Simulation summary

Compound  Symmetry  Case  Method  Seebeck coefficient at 600 K (doping 1e+18 per cm³) [μV/K]  Seebeck coefficient at 600 K (doping 1e+19 per cm³) [μV/K]  Seebeck coefficient at 600 K (doping 1e+20 per cm³) [μV/K]  Seebeck coefficient at 600 K (doping 1e+21 per cm³) [μV/K]
SiTeS  P21/c, monoclinic  conduction electrons  r2SCAN with spin–orbit coupling  -665  -467  -270  -93